Simulation summary

Compound & Symmetry & System & Functional & Remark & Result & lab value \\
\hline
β-Si3N4 & - & (0001)-oriented surface, film 5.8 angstroms in thickness & PW91 & - & computed band-gap energy 2.31 eV & bulk Si3N4 (amorphous): band gap = 5.0 eV (approximate value) \\
Ga3Te2Se & C2/m & sheet, 1 layer & HSE06@PBE & - & electron affinity (EA) 3.42 eV & - \\
Ge & - & (001)-oriented surface, hydrogen-terminated film, 5.7 Å thick & DFT-PBEsol & - & computed Eg (direct) 1.834 eV & - \\
Y4AlGaN6 & R3 & - & DFT-PBE & doubtful: it includes the strain energy of another functional's geometry & E_f -1.19 eV/atom & - \\
In2Ga2P3As & #160 & (11-20)-oriented surface, film 10.2 angstroms in thickness & DFT-PBE & - & mean nearest-neighbour distance 2.442 Å; film thickness (nucleus to nucleus) 9.193 Å; closest atom–atom distance 2.347 Å & - \\
Zn6AlGa3O12 & #6 & - & DFT-PBE & - & atomic volume 11.4 A^3/atom & - \\
calcite-type CdCO3 & - & - & DFT-PBEsol & - & maximum zone-centre vibrational frequency of the computational cell 1390 cm-1 & - \\
K5Cl3Br2 & #166 & (11-20)-oriented surface, film 4.5 angstroms in thickness & DFT-PBEsol & - & computed band-gap energy 4.37 eV & - \\